Simulation summary

Crystal & Symmetry & Theory & Remark & Mixing energy relative to GaP and InP in the P42/mnm structure [meV/atom] \\
\hline
InGa3P4 & Amm2 & HSE06 & doubtful: it includes the strain energy of another functional's geometry & 22.95 \\
InGaP2 & Cmmm & optB88-vdW & - & 15.48 \\